Calculated properties

Formula; Symmetry; Functional; Bulk modulus [GPa]
cubic ScCu₄Ga; F4̄3m; GGA-PBEsol; 135
tetragonal LaZn₂P₂; I4/mmm; PET-OMat-S (machine-learned potential); 79
rhombohedral CoNi₃; R3̄m; GGA-PBEsol; 236
Ti2NbSi2; P4/mbm; PET-OMat-S (machine-learned potential); 155
cubic BaTiF₆; Fm3̄m; LDA; 53
tetragonal La₃ZnCd₂; P4/mmm; r²SCAN; 47
monoclinic TaCrIr₁₀; C2/m; GGA-PBEsol; 359
monoclinic Rb₂SnMg₂Te₄; C2/m; PET-OMat-S (machine-learned potential); 18